First-principles data

CsAu3Se2 [P-3m1, no. 164]; MACE-MPA-0 (machine-learned potential); elastic stiffness coefficient c44 4.89 GPa; VRH Poisson's ratio 0.314; longitudinal acoustic velocity (polycrystalline average) 1.251 km/s; polycrystalline transverse sound velocity 0.652 km/s; θD from the mean sound velocity 67.05 K
PdNi3SiGe3 [Pm, no. 6], +2.4% axial strain in the [100] direction; MACE-MPA-0 (machine-learned potential); E_strain 2.407 meV per atom; longitudinal stress in uniaxial tension (+) or compression (−) 2.260 GPa